Simulation summary

1. intermetallic Fe5Co2 (space group I4/mmm): r2SCAN interband ε2 (0.5 eV) 53, interband ε2 (0.75 eV) 34, interband ε2 (1 eV) 29, interband ε2 (1.25 eV) 22, interband ε2 (1.5 eV) 20, interband ε2 (2 eV) 18
2. MgAlIO6 (space group P-31c): r2SCAN computed least direct gap with spin-orbit coupling 3.59 eV
3. Ca3Rh2Ge7 (space group Cmmm): r2SCAN states at the Fermi level per eV per atom of its element (Ca 3d) 0.24, states at the Fermi level per eV per atom of its element (Rh 4d) 0.52, states at the Fermi level per eV per atom of its element (Ge 4s) 0.063, states at the Fermi level per eV per atom of its element (Ge 4p) 0.35
4. TlY(SO4)2 (space group P-3m1): r2SCAN mean Bader basin volume (Tl) 31.0 Å³, mean Bader basin volume (Y) 12.5 Å³, mean Bader basin volume (S) 3.5 Å³, mean Bader basin volume (O) 17.5 Å³
5. thallium zinc bromide (Tl2ZnBr4) (space group P2_1/m): r²SCAN + spin-orbit coupling valence spin splitting 0.00 meV, valence spin splitting coefficient α 0.00 eV Å, conduction spin splitting 0.00 meV, conduction spin splitting coefficient α 0.00 eV Å
6. sodium calcium plutonium chloride (Na2CaPuCl8) (space group P2/m): r²SCAN+rVV10 computed band gap 0.9 eV
7. intermetallic Sr5CaAu6 (space group Immm): r2SCAN reflectance (450 nm) 23 %, reflectance (550 nm) 42 %, reflectance (633 nm) 58 %, reflectance (650 nm) 60 %
8. C16H13NO2 (space group P-1): HSE06 computed band gap 4.4 eV
9. calcium zirconium fluoride (CaZr2F10) (space group C2/c): r²SCAN + spin-orbit coupling valence spin splitting 0.00 meV, valence spin splitting coefficient α 0.00 eV Å, conduction spin splitting 0.00 meV, conduction spin splitting coefficient α 0.00 eV Å
10. K3PS4 (space group Pnma): r²SCAN+rVV10 shifted to the HSE06 gap refractive index at 589 nm (along a) 1.99, refractive index at 589 nm (along b) 2.00, refractive index at 589 nm (along c) 1.99
11. Na3Al(BO3)2 (space group P-3m1): r2SCAN distance to the next valence band 0.37 eV
12. intermetallic Sc3AgGa3 (space group C2/m): r2SCAN volume 19 Å³ per atom
13. lanthanum tin nitride (La3SnN) (space group Pm-3m): r²SCAN+rVV10 wavelength (dip in reflectance) 420 nm, reflectance (dip in reflectance) 40 %
14. LiLa4NiO8 (space group Cmmm): r²SCAN+U elastic constant (C44) 82.5 GPa, elastic constant (C55) 101 GPa, elastic constant (C66) 83.1 GPa
15. C15 LuIr2, Ir-193 Moessbauer spectrometry: r2SCAN isomer shift against Ir metal (Ir) 1.01 mm/s
16. barium gallium antimonide (Ba4GaSb) (space group Pnma): r2SCAN volume 42 Å³ per atom
17. thallium copper oxide (Tl3Cu2O4) (space group C2/c): HSE06 computed band gap 1.1 eV
18. Zr3RuCu2 (space group P-3m1): r2SCAN plasma frequency 4.03 eV, rms Fermi velocity 3.82 ×10⁵ m/s, resistivity times mean free path 12.5 ×10⁻¹⁶ Ω m², lowest plasma frequency 3.88 eV, highest plasma frequency 4.32 eV, resistivity times mean free path along best axis 10.4 ×10⁻¹⁶ Ω m²
19. barium copper zirconium sulfide (Ba2Cu2ZrS5) (space group C2/m): r²SCAN shifted to the HSE06 gap computed onset above band gap 0.29 eV, onset of direct absorption at 10 per μm 2.63 eV, direct absorption at 589 nm 2.5 per μm, efficiency of an ideal solar cell 0.5 μm thick by direct absorption 21.8 %
20. high tridymite (SiO2): HSE06 computed band gap 7.2 eV [measured: SiO2 (phase not stated): band gap = 9.0 eV (300 K)]
21. lanthanum nickel germanide (LaNi9Ge4) (space group I4/mcm): r2SCAN width of hyperbolic range 0.00 eV, mean interband ε2 from 800 to 2500 nm 42
22. intermetallic La3AcRu (space group C2/m): r2SCAN width of hyperbolic range 0.00 eV, mean interband ε2 from 800 to 2500 nm 43
23. intermetallic ZrNi4Ga2Al (space group R-3m): r2SCAN quadrupole coupling size (Ga) 26.1 MHz, highest NQR line (Ga) 13.0 MHz, field gradient Vzz (Al) -0.48 ×10²¹ V/m², field gradient's asymmetry (Al) 0.00, quadrupole coupling size (Al) 1.69 MHz, highest NQR line (Al) 0.508 MHz
24. cotunnite-type ThS2: r2SCAN bulk modulus 96 GPa [measured: bulk modulus = 195 GPa]
25. intermetallic SrRhCu2 (space group R-3m): r2SCAN resistivity times mean free path along worst axis 39.8 ×10⁻¹⁶ Ω m²
26. C18H13Br2Cl (space group C2): r²SCAN + spin-orbit coupling r2SCAN gap with the coupling 2.97 eV
27. Ca2ScCrO6 (space group P21/c): r²SCAN+U electron density of states mass 0.72 m_e, effective density of conduction states at 300 K 1.5e+19 per cm³, distance to the next conduction band of its spin 0.06 eV, distance to the conduction bottom of the other spin 1.05 eV, hole mass 3.2 m_e, hole density of states mass 2.4 m_e
28. Sr2Y2Ge2O (space group I4/mmm): r2SCAN nearest neighbours (Y–O) 2.32 Å, nearest neighbours (Sr–O) 2.90 Å, nearest neighbours (Y–Ge) 3.09 Å
29. CmCd3P3 (space group P6_3/mmc): r2SCAN electrons per atom (filled shells, Cm 6d) 2.1, electrons per atom (filled shells, Cm 5f) 7.2, band centre from the valence band top (filled shells, Cm 5f) -3.69 eV, electrons per atom (filled shells, Cd 4d) 10, band centre from the valence band top (filled shells, Cd 4d) -9.02 eV, electrons per atom (filled shells, P 3p) 4.4
30. Cs2YbIBrCl2 (space group I4mm): r²SCAN+rVV10 electron mass (in the ab plane) 0.36 m_e, electron mass (along c) 0.35 m_e
31. intermetallic CaMgAg2Ga2 (space group P-3m1): r2SCAN electrons per atom (filled shells, Ag 4d) 9.8, band centre from the Fermi level (filled shells, Ag 4d) -5.46 eV, electrons per atom (filled shells, Ga 4s) 1.6, band centre from the Fermi level (filled shells, Ga 4s) -6.34 eV, electrons per atom (filled shells, Ga 4p) 3.0, band centre from the Fermi level (filled shells, Ga 4p) -2.38 eV
32. Sr3Zn3Al8 (space group Immm): r2SCAN reflectance (450 nm) 64 %, reflectance (550 nm) 63 %, reflectance (633 nm) 63 %, reflectance (650 nm) 63 %